We ran r2SCAN+rVV10 on tetragonal CuNaK4O2Se in #123 and found that its absolute value of eQV_zz/h at the sodium nucleus is 10.0 MHz, its highest nuclear quadrupole resonance frequency of sodium is 5.02 MHz, its zz component of the Cu electric-field-gradient tensor in its principal axis system is -9.96 ×10²¹ V/m², its electric field gradient asymmetry η at the copper nucleus is 0.00, its absolute value of eQV_zz/h at the copper nucleus is 53.0 MHz and its highest nuclear quadrupole resonance frequency of copper is 26.5 MHz.
We ran DFT (r2SCAN) on monoclinic ZnBaB2O5 in #5 and found that its absolute value of eQV_zz/h at the zinc nucleus is 30.6 MHz, its highest nuclear quadrupole resonance frequency of zinc is 9.17 MHz, its zz component of the B electric-field-gradient tensor in its principal axis system is 2.66 ×10²¹ V/m², its electric field gradient asymmetry η at the boron nucleus is 0.40, its absolute value of eQV_zz/h at the boron nucleus is 2.61 MHz and its highest nuclear quadrupole resonance frequency of boron is 1.34 MHz.
When rhombohedral GaAuPd2Sc4 in #166 is calculated with DFT (r2SCAN), the density of states at the Fermi level is 0.62 per eV per atom.
When Cu3Sn(PO4)4 in Pm is calculated with r2SCAN shifted to the HSE06 gap, the RI (long-wavelength limit) is 2.30, the clamped-ion dielectric permittivity ε(∞) is 5.28, the index of refraction n for 589 nm light is 2.23, the optical anisotropy Δn in the long-wavelength limit is 0.756, the birefringence (λ = 589 nm) is 1.219 and the photon energy hν at the 1 per micron onset of direct absorption is 1.55 eV.
We ran DFT (r2SCAN) on orthorhombic NbHfSi in #62 and found that its L* value is 77, its a* coordinate in CIELAB color space is -1, its CIELAB b* (+ yellow, − blue) is 3 and its C*ab is 3.
We ran r2SCAN+U on MgNiP4O12 in C2/c and found that its ratio of bulk modulus to shear modulus is 1.52, its speed of longitudinal sound waves is 6.49 km s⁻¹, its shear wave velocity is 3.84 km s⁻¹, its average acoustic velocity is 4.26 km s⁻¹, its θ_Debye is 559 K and its theoretical minimum κL is 1.5 W m-1 K-1.
When orthorhombic FeCrAs2 in #58 is calculated with DFT (r2SCAN), the zz component of the Cr electric-field-gradient tensor in its principal axis system is -2.90 ×10²¹ V/m², the electric field gradient asymmetry η at the chromium nucleus is 0.31, the absolute value of eQV_zz/h at the chromium nucleus is 10.5 MHz, the highest nuclear quadrupole resonance frequency of chromium is 5.34 MHz, the zz component of the Fe electric-field-gradient tensor in its principal axis system is -7.20 ×10²¹ V/m² and the electric field gradient asymmetry η at the iron nucleus is 0.34.
We ran DFT (r2SCAN) on hexagonal Cd3Th in #194 and found that its compression modulus is 73 GPa.